Calculated properties

the gas-phase dissociation Mo(NtBu)Me → Mo(NtBu) + CH3 was studied in B2GP-PLYP-D3(BJ)//ωB97X-D3(BJ) (remark: not checked against measurements; a ground state's spin is unsure; spin-contaminated), where its D_0 equals 2.83 eV.

the reaction CH3OH* → CH3O* + H* on Rh(111) precovered with 3.0 CH2CHCH2 per nm² (1.01 nm² cell) was studied in optB88-vdW//rev-vdW-DF2 (remark: the same calculation in rev-vdW-DF2 missed its lab check on clean surfaces' barriers), where its ETS − EIS, with the adsorbed reactant as initial state equals 0.69 eV and its activation energy of the reverse reaction from the separately adsorbed products equals 0.81 eV.

the reaction Ti(CH3CH(CH3)O)2(NH2)* → Ti(CH3CH(CH3)O)2(NH)* + H* on N/Ti-terminated TiN(100) was studied in r2SCAN+rVV10//rev-vdW-DF2 (remark: the same calculation in rev-vdW-DF2 missed its lab check), where its ETS − EIS, with the adsorbed reactant as initial state equals 0.99 eV.

the Σ39 (752)[-111] symmetric tilt grain boundary in CsCl-type RhAl was studied in r²SCAN, where its largest cavity radius, center to nearest nucleus equals 2.11 Å.

a substrate-free ZrO2 film with a thickness of 8 cation layers, cut parallel to the (101) plane of the polar Pca21 crystal (polar axis c, with 1 NH3 taken up on each face per 37 Å² cell) was studied in one-shot HSE06 on r2SCAN+rVV10 orbitals and geometries (remark: not checked against measurements; it may have no barrier to the lower form; sensitive to the arrangement of H; only metastable), where its IE shift vs. bare film (from bulk Ev, avg. of both faces) equals -0.04 eV.

Within HSE06 (partly with r2SCAN force constants) + T-matrix and Boltzmann transport, a substitutional Li impurity at the Si site in β-Si3N4 (P6_3/m) (charge -3, no free-carrier scattering, 1e20 defects/cm³, averaged over directions) (remark: the same calculation in r2SCAN missed its lab check on dopants that give free carriers; the defect's scattering is probably a little low; this method makes the pure crystal's conductivity far too high) is found to have a phonon thermal conductivity kph at 300 K for a Casimir length of 20 nm of 17.7 W m-1 K-1, a phonon thermal conductivity kph at 300 K for a Casimir length of 100 nm of 35.0 W m-1 K-1 and a phonon thermal conductivity kph at 300 K for a Casimir length of 1000 nm of 66.6 W m-1 K-1.

Within scalar-relativistic ωB97M-V, a single gas-phase pair of neutral S and Se atoms (lowest electronic state found, spin-unrestricted) (remark: unlike r2SCAN's) is found to have a difference between the numbers of majority- and minority-spin electrons at 0.35 Å of 2.

The reaction BuPO3H2 → O2P(OH)Bu* + H* (by O-H scission; BuPO3H2 = butylphosphonic acid) on bare Co(0001) (1.47 nm² cell) was studied in rev-vdW-DF2//r2SCAN+rVV10 (remark: not checked against measurements), where its reaction energy with the products still adsorbed and the surface annealed, referenced to the separated reactants equals -1.96 eV.